Calculated properties

According to HSE06-D3(BJ)//r²SCAN+rVV10, the etch step (*Si)SiH2Cl + HCl(g) → *SiH + SiH2Cl2(g) (HCl breaking the last Si-Si back bond) on Si(111), with one H on each top Si atom (1.15 nm² cell) (remark: not checked against measurements) has an E_ads of the reactant (negative if bound) of -0.24 eV, a reaction energy from separated reactants to separated products of -0.41 eV, an energy change on forming the adsorbed products from the separated reactants of -0.73 eV and a desorption energy of the gas-phase product of 0.32 eV.